First-principles data

Q: What does HSEsol give for C₂Cl₂FNS (P2₁2₁2₁) ((001)-plane biaxial strain: +1.2%)?
A: The calculated energy band gap is 5.15 eV.